Computed values

monoclinic In6S2Se3Te4 (space group Cm) was studied in PBE+D3(BJ), where its mean In-site bond distance (CN = 6) equals 2.997 Å.
monoclinic In3SbSeTe5 (space group Cm) was studied in GGA-PBEsol, where its mean In-site bond distance (CN = 6) equals 2.995 Å.
monoclinic YIn5N6 (space group C2/m) was studied in GGA-PBE, where its mean In-site bond distance (CN = 6) equals 2.367 Å.
monoclinic ordered Sc0.6In0.4N (space group C2/m) was studied in GGA-PBE, where its mean In-site bond distance (CN = 6) equals 2.335 Å.
Within PBE+D3(BJ), monoclinic BiIn3Se2Te4 (space group Cm) is found to have a mean In-site bond distance (CN = 6) of 2.951 Å.
Within GGA-PBE, LuInSi2O7 (space group C2) is found to have a mean In-site bond distance (CN = 6) of 2.207 Å.
monoclinic YInAlN3 (space group C2/m) was studied in GGA-PBEsol, where its mean In-site bond distance (CN = 6) equals 2.310 Å.
Within PBE+D3(BJ), monoclinic InSbSeTe2 (space group Cm) is found to have a mean In-site bond distance (CN = 6) of 2.967 Å.